Crystal & Symmetry & Case & Theory & Remark & Result \\
\hline
TaNbN2 & P-6m2 & - & DFT-PBE & - & DOS within ~0.2 eV of E$_F$ 0.196 states/eV per atom; Fermi velocity averaged over the Fermi surface 4.430 10⁵ m/s \\
LaPt$_5$ & P6/mmm & +1.5% biaxial strain parallel to (0001) & DFT-PBE & doubtful & DOS within ~0.2 eV of E$_F$ 0.644 states/eV per atom \\
Nb$_3$Sn & Pm-3m & - & DFT-r2SCAN & - & DOS within ~0.2 eV of E$_F$ 0.948 states/eV per atom \\
Zr$_2$WGe$_6$ & C222 & +1.5% [100]/[010] shear strain & DFT-PBE & - & DOS within ~0.2 eV of E$_F$ 0.295 states/eV per atom; E$_{strained}$ − E$_{unstrained}$ 1.087 meV/atom; τ$_{shear}$ 1.367 GPa \\
Mn$_6$ZnGe & P4/mmm & - & DFT-PBEsol & not the ground state & DOS within ~0.2 eV of E$_F$ 1.270 states/eV per atom; spin polarization around the Fermi energy 39.51 %; maximum local spin moment 1.979 μB \\
FeTe & - & 2D form & PW91 & doubtful & DOS within ~0.2 eV of E$_F$ 0.380 states/eV per atom; spin polarization around the Fermi energy -23.60 % \\
BaAlGa & P-6m2 & - & vdW-DF2 & - & DOS within ~0.2 eV of E$_F$ 0.664 states/eV per atom; Fermi velocity averaged over the Fermi surface 3.011 10⁵ m/s; G$_{Hill}$ 22.35 GPa; aggregate Young's modulus Y (VRH) 54.18 GPa; elastic constant C$_{11}$ 67.89 GPa; elastic constant C$_{12}$ 18.03 GPa \\
PtNiGeSi & Pmn2$_1$ & - & DFT-PBEsol & - & DOS within ~0.2 eV of E$_F$ 0.287 states/eV per atom \\